DFT results

## Li3FeO3 [Pnma]
r2SCAN+U results
compression modulus: 81 GPa